{"compound": "Mn2AcGeN", "space_group": "Cmcm", "method": "r2SCAN meta-GGA", "largest atom-resolved magnetic moment [Bohr magnetons]": 3.27, "saturation magnetization [T]": 0.00, "ferromagnetic stabilization energy relative to the lowest competing magnetic order [meV per magnetic atom]": -311.6}
{"compound": "lanthanum orthoferrite (LaFeO3)", "lab value": "ordered moment 4.6 μB (for Fe), saturation magnetisation 0.00829 T (orthoferrite (perovskite), 298 K, weak net moment of canted antiferromagnet)", "method": "r²SCAN+U", "largest atom-resolved magnetic moment [Bohr magnetons]": 3.93, "saturation magnetization [T]": 0.00, "ferromagnetic stabilization energy relative to the lowest competing magnetic order [meV per magnetic atom]": -239}
{"compound": "TlSm2", "space_group": "P6_3/mmc", "method": "GGA-PBE", "remark": "4f moments left out", "largest atom-resolved magnetic moment [Bohr magnetons]": 0.26, "saturation magnetization [T]": 0.09, "spin polarization ratio at the Fermi energy (absolute value) [%]": 39, "ferromagnetic stabilization energy relative to the lowest competing magnetic order [meV per magnetic atom]": 4}
{"compound": "Ag2Na5F8", "space_group": "Cmmm", "method": "r2SCAN meta-GGA", "largest atom-resolved magnetic moment [Bohr magnetons]": 0.38, "saturation magnetization [T]": 0.06, "spin polarization ratio at the Fermi energy (absolute value) [%]": 91, "ferromagnetic stabilization energy relative to the lowest competing magnetic order [meV per magnetic atom]": 0.1}